r2SCAN+U run on orthorhombic cobalt(II) chromate [Cmcm], element: Li finished: mean voltage of filling it with Li = 2.99 V, capacity on filling it with Li = 147 mAh/g
r2SCAN+U run on triclinic MoO8P2 [P1], element: Li finished: mean voltage of filling it with Li = 4.15 V, capacity on filling it with Li = 92 mAh/g
r2SCAN+U run on orthorhombic TiMnF8 [Imm2], element: Li finished: mean voltage of filling it with Li = 5.30 V, capacity on filling it with Li = 102 mAh/g
r²SCAN run on monoclinic V2Ti2LiO6 [C2], element: Li finished: mean voltage of filling it with Li = 1.13 V
r2SCAN+U run on Co3(P2O7)2 [P21/c], element: Li finished: mean voltage of filling it with Li = 5.02 V, capacity on filling it with Li = 25 mAh/g
r²SCAN run on monoclinic Co2AsO6 [C2/m], element: Li finished: mean voltage of filling it with Li = 4.48 V, capacity on filling it with Li = 91 mAh/g
r2SCAN+U run on rhombohedral NbFeCa2O6 [R3], element: Li finished: mean voltage of filling it with Li = 1.79 V
r2SCAN+U run on monoclinic V2MnO7 [C2], element: Li finished: mean voltage of filling it with Li = 4.14 V, capacity on filling it with Li = 97 mAh/g